Simulation summary

Formula  Case  Theory  d_min(O–Ir), adsorbate O to surface Ir [Å]
atomic oxygen adsorbed on iridium (111) with oxygen preadsorbed at 5.0 atoms/nm²  surface cell area 1.61 nm²  rev-vdW-DF2  2.02